First-principles data

Formula	Symmetry	Case	Functional	Result
GaNb5P2	I4/mcm	-	DFT-r2SCAN	ε_2 at 0.5 eV excluding the intraband (Drude) term 76; ε_2 at 0.75 eV excluding the intraband (Drude) term 49; ε_2 at 1 eV excluding the intraband (Drude) term 34; ε_2 at 1.25 eV excluding the intraband (Drude) term 29; ε_2 at 1.5 eV excluding the intraband (Drude) term 27; ε_2 at 2 eV excluding the intraband (Drude) term 22
H2Br4Se2	P1	-	DFT-HSE06	calculated VBM–CBM gap 2.2 eV
Ba2Sr2Ga3	C2/m	-	DFT-r2SCAN	formation energy -0.3 eV per atom
ErOCl	R-3m	-	r2SCAN+rVV10	V/N 19 Å^3/atom
C4H18Cl6Hg3N2O2S2	P-1	-	r2SCAN+rVV10	average atomic basin volume of nitrogen from Bader analysis 12.3 Å³; average atomic basin volume of hydrogen from Bader analysis 3.9 Å³; average atomic basin volume of mercury from Bader analysis 21.7 Å³; average atomic basin volume of carbon from Bader analysis 8.4 Å³; average atomic basin volume of oxygen from Bader analysis 19.2 Å³; average atomic basin volume of sulfur from Bader analysis 23.0 Å³
PdNi14Co	Amm2	-	DFT-r2SCAN	shortest Ni–Ni bond length 2.44 angstrom; distance between the nearest cobalt and nickel atoms 2.47 angstrom; distance between the nearest nickel and palladium atoms 2.49 angstrom
ZnPdLa4	P4/mcc	-	DFT-r2SCAN	formation energy -0.3 eV per atom
Al5Rh4Ru	P4/mmm	-	DFT-r2SCAN	shear modulus 123 GPa; Young's modulus 311 GPa; Poisson's coefficient ν 0.26; theoretical density 8.15 g cm⁻³; bulk modulus 216 GPa; universal anisotropy index A^U 0.01
Tm5Zr3Ni16As12	P-62m	-	DFT-r2SCAN	5d-projected local density of states at the Fermi level per eV per thulium atom 0.31; 4d-projected local density of states at the Fermi level per eV per zirconium atom 0.68; 3d-projected local density of states at the Fermi level per eV per nickel atom 0.63; 4s-projected local density of states at the Fermi level per eV per arsenic atom 0.014; 4p-projected local density of states at the Fermi level per eV per arsenic atom 0.26
LaIrPdP2	P4/nmm	-	DFT-r2SCAN	bandgap calculated with spin–orbit coupling (SOC) 0.00 eV
Tl2CeS2Br2	I4/mmm	-	r2SCAN+rVV10	ab-plane hole mass 0.42 m0
Ru4Ga3Sn	P4/mmm	-	DFT-r2SCAN	elastic stiffness constant C11 341 GPa; elastic stiffness constant C12 147 GPa; elastic stiffness constant C13 160 GPa; elastic stiffness constant C33 330 GPa; elastic stiffness constant C44 95.4 GPa; elastic stiffness constant C66 85.7 GPa
AuSr2Si	Amm2	-	DFT-r2SCAN	average atomic basin volume of strontium from Bader analysis 22.1 Å³; average atomic basin volume of gold from Bader analysis 38.7 Å³; average atomic basin volume of silicon from Bader analysis 34.0 Å³
Ca3GaSn12	P4/mmm	119Sn Mössbauer spectrum	DFT-r2SCAN	site-averaged isomer shift δ_IS (CaSnO3 or SnO2 reference) 2.65 mm/s
Y8SbAs3Te4	R-3m	-	r2SCAN+rVV10	resistivity × MFP, worst axis 37.9 ×10⁻¹⁶ Ω m²
Sr2PtSn3	Cm	-	DFT-r2SCAN	Pt 5d orbital occupancy per atom 9.2; centre of gravity of the occupied Pt 5d states with respect to the Fermi energy -3.27 eV; Sn 5s orbital occupancy per atom 1.6; centre of gravity of the occupied Sn 5s states with respect to the Fermi energy -7.60 eV; Sn 5p orbital occupancy per atom 3.1; centre of gravity of the occupied Sn 5p states with respect to the Fermi energy -2.86 eV
AlC3NH8Cl2	P-1	-	r2SCAN+rVV10	effective hole mass 16° away from the [011] direction 2.4 m0; effective hole mass 10° away from the [01−1] direction 4.2 m0; effective hole mass along a direction tilted 4° from the normal to the b–c plane 18 m0
Cu2Ba3Rb2Sb2S10	C2/m	-	DFT-HSE06	calculated VBM–CBM gap 2.3 eV
Pt3MgB	R-3m	-	DFT-r2SCAN	Bader partial charge averaged over Mg sites 1.63 e; Bader partial charge averaged over Pt sites -0.70 e; Bader partial charge averaged over B sites 0.48 e
Rh3ScSb2	C2/m	-	DFT-r2SCAN	resistivity × MFP, worst axis 64.0 ×10⁻¹⁶ Ω m²
C7H5Cl2NS	P21/c	-	r2SCAN+rVV10	electron effective mass m* along a direction tilted 2° from the reciprocal axis a* 4.1 m0; m_e*[010] 5.5 m0; effective electron mass at 2° to the c direction 8.9 m0
Pd2Ta3	I4/mmm	-	DFT-r2SCAN	bulk modulus 212 GPa
Mn2TeSe2	Immm	-	DFT-r2SCAN	plasma frequency 3.24 eV; Fermi-surface rms average of v_F 4.99 ×10⁵ m/s; ρλ 25.2 ×10⁻¹⁶ Ω m²; lowest plasma frequency ω_p 2.60 eV; highest plasma frequency ω_p in any direction 3.54 eV; figure of merit ρλ along the optimal transport axis 21.3 ×10⁻¹⁶ Ω m²
ordered Hf0.75Ti0.25Si	Pm	-	DFT-r2SCAN	ε_2 at 0.5 eV excluding the intraband (Drude) term 67; ε_2 at 0.75 eV excluding the intraband (Drude) term 48; ε_2 at 1 eV excluding the intraband (Drude) term 39; ε_2 at 1.25 eV excluding the intraband (Drude) term 32; ε_2 at 1.5 eV excluding the intraband (Drude) term 26; ε_2 at 2 eV excluding the intraband (Drude) term 18